Simulation summary

compound & symmetry & system & theory & remark & result \\
\hline
Ga$_{16}$Ni$_7$Ti$_6$ & Fm-3m & at 1.5 GPa & GGA-PBE & - & mean density of states in a window of roughly ±0.4 eV centred on E$_F$ 0.429 states/eV per atom \\
Sn$_6$Ni$_3$Co$_3$Mg & Cmm2 & +1.6% biaxial strain in the (001) plane & GGA-PBEsol & - & mean density of states in a window of roughly ±0.4 eV centred on E$_F$ 0.611 states/eV per atom; electron spin polarization in an energy window around E$_F$ -7.68 %; maximum local spin moment 0.480 Bohr magnetons; E$_{strained}$ − E$_{unstrained}$ 5.916 meV atom⁻¹; mean in-plane stress (negative in compression) 3.755 GPa \\
Nb$_3$TaC$_4$ & Pmm2 & +3.6% biaxial strain in the (100) plane, other dimensions held & optB88-vdW & - & mean density of states in a window of roughly ±0.4 eV centred on E$_F$ 0.248 states/eV per atom \\
HfCo6Ge3Si3 & P-6m2 & - & optB88-vdW & - & mean density of states in a window of roughly ±0.4 eV centred on E$_F$ 0.646 states/eV per atom \\
HfTaN$_2$ & P3m1 & on the lattice of TaNbN2 & GGA-PBEsol & - & mean density of states in a window of roughly ±0.4 eV centred on E$_F$ 0.568 states/eV per atom \\
In6PAs2Sb3 & Cm & - & optB88-vdW & - & mean density of states in a window of roughly ±0.4 eV centred on E$_F$ 0.432 states/eV per atom \\
Al$_2$B$_4$N$_5$As & Cm & - & r²SCAN & doubtful: the cells may differ in a second way, such as a distortion that only some of them made, so their differences needn't come from the stated change & mean density of states in a window of roughly ±0.4 eV centred on E$_F$ 0.049 states/eV per atom \\
AgY2Zn8In & Pmmm & - & vdW-DF-C09 & - & mean density of states in a window of roughly ±0.4 eV centred on E$_F$ 0.415 states/eV per atom \\
Sn$_4$Ge$_7$Si & P3m1 & +1.6% biaxial strain in the (0001) plane & optB88-vdW & - & mean density of states in a window of roughly ±0.4 eV centred on E$_F$ 0.133 states/eV per atom \\
CaZrRh2In10 & Pmmm & - & GGA-PBEsol & - & mean density of states in a window of roughly ±0.4 eV centred on E$_F$ 0.420 states/eV per atom \\
Cd$_5$Pt$_5$Sr$_2$ & Amm2 & - & r2SCAN+D3(BJ)+SOC & - & mean density of states in a window of roughly ±0.4 eV centred on E$_F$ 0.399 states/eV per atom \\
Al$_7$CoTi$_4$ & Imm2 & - & AM05 & - & mean density of states in a window of roughly ±0.4 eV centred on E$_F$ 0.609 states/eV per atom \\
Ta$_4$Fe$_2$S$_5$Se$_5$ & Cm & spins alternating (001) planes & PBE+D3(BJ) & - & mean density of states in a window of roughly ±0.4 eV centred on E$_F$ 0.385 states/eV per atom; maximum local spin moment 0.898 Bohr magnetons; energy relative to the ferromagnetically initialized state 7.70 meV per Fe atom \\
MoTiZr$_2$S$_8$ & P2/m & - & LDA & - & mean density of states in a window of roughly ±0.4 eV centred on E$_F$ 0.403 states/eV per atom \\
Sn$_6$Cu$_5$Co & P-3m1 & -2% uniaxial strain along [1-100] & GGA-PBE & - & mean density of states in a window of roughly ±0.4 eV centred on E$_F$ 0.451 states/eV per atom; E$_{strained}$ − E$_{unstrained}$ 1.872 meV atom⁻¹; applied uniaxial stress (σ > 0 for tension) -1.486 GPa \\
NaYIr5Ag5 & Cmm2 & at 9 GPa & GGA-PBE & - & mean density of states in a window of roughly ±0.4 eV centred on E$_F$ 0.613 states/eV per atom \\
Bi$_2$La & Cmce & on the lattice of YBi2 & GGA-PBEsol & - & mean density of states in a window of roughly ±0.4 eV centred on E$_F$ 0.423 states/eV per atom \\
Zr2SSe2Te & P3m1 & -2% uniaxial strain along [1-100] & PBE+D3(BJ) & - & mean density of states in a window of roughly ±0.4 eV centred on E$_F$ 0.472 states/eV per atom; E$_{strained}$ − E$_{unstrained}$ 2.003 meV atom⁻¹; applied uniaxial stress (σ > 0 for tension) -1.024 GPa \\
PtPdSi2 & Cc & - & r²SCAN & - & mean density of states in a window of roughly ±0.4 eV centred on E$_F$ 0.235 states/eV per atom \\
W5Mo2C7 & Cm & +3.6% uniaxial strain along [001], other dimensions held & r²SCAN & - & mean density of states in a window of roughly ±0.4 eV centred on E$_F$ 0.165 states/eV per atom; E$_{strained}$ − E$_{unstrained}$ 30.18 meV atom⁻¹; applied uniaxial stress (σ > 0 for tension) 24.57 GPa \\
VNbTiN$_3$ & C2 & - & GGA-PBEsol & - & mean density of states in a window of roughly ±0.4 eV centred on E$_F$ 0.578 states/eV per atom; electron spin polarization in an energy window around E$_F$ 6.10 %; maximum local spin moment 0.336 Bohr magnetons \\
TaPI & P-6m2 & - & PW91 & - & mean density of states in a window of roughly ±0.4 eV centred on E$_F$ 0.561 states/eV per atom \\
Nb$_5$ZrN$_6$ & Cmmm & - & GGA-PBE & - & mean density of states in a window of roughly ±0.4 eV centred on E$_F$ 0.462 states/eV per atom \\
Ni$_2$PdCoSi$_8$ & Cm & +1.6% biaxial strain in the (001) plane, other dimensions held & GGA-PBEsol & - & mean density of states in a window of roughly ±0.4 eV centred on E$_F$ 0.240 states/eV per atom; E$_{strained}$ − E$_{unstrained}$ 7.381 meV atom⁻¹; mean in-plane stress (negative in compression) 5.344 GPa \\
Mo$_3$Ti$_3$Hf$_2$N$_8$ & Pm & +0.5% uniaxial strain along [001] & GGA-PBE & - & mean density of states in a window of roughly ±0.4 eV centred on E$_F$ 0.369 states/eV per atom; E$_{strained}$ − E$_{unstrained}$ 0.253 meV atom⁻¹; applied uniaxial stress (σ > 0 for tension) 1.477 GPa \\
Zr$_3$Si$_5$C$_4$Ge$_4$ & P3m1 & at 5 GPa & GGA-PBEsol & - & mean density of states in a window of roughly ±0.4 eV centred on E$_F$ 0.266 states/eV per atom \\
Ru$_6$ZrGe$_3$Si$_3$ & P-6m2 & on the lattice of ZrCo6Ge3Si3 & r²SCAN & - & mean density of states in a window of roughly ±0.4 eV centred on E$_F$ 0.702 states/eV per atom \\
FeCo & Fd-3m & - & WC & doubtful & mean density of states in a window of roughly ±0.4 eV centred on E$_F$ 1.273 states/eV per atom \\
CrB4 & Pnnm & - & rev-vdW-DF2 & - & mean density of states in a window of roughly ±0.4 eV centred on E$_F$ 0.125 states/eV per atom \\
C14 Cr$_2$Ti & P6$_3$/mmc & - & WC & - & mean density of states in a window of roughly ±0.4 eV centred on E$_F$ 0.762 states/eV per atom \\
Mn$_3$Mg$_2$LiO$_8$ & R3m & at 15 GPa & LDA & - & mean density of states in a window of roughly ±0.4 eV centred on E$_F$ 0.200 states/eV per atom; electron spin polarization in an energy window around E$_F$ -97.15 %; maximum local spin moment 2.146 Bohr magnetons \\
VHfO$_4$ & Pmc2$_1$ & +1% uniaxial strain along [001] & GGA-PBE & - & mean density of states in a window of roughly ±0.4 eV centred on E$_F$ 0.193 states/eV per atom; electron spin polarization in an energy window around E$_F$ 83.10 %; maximum local spin moment 1.130 Bohr magnetons \\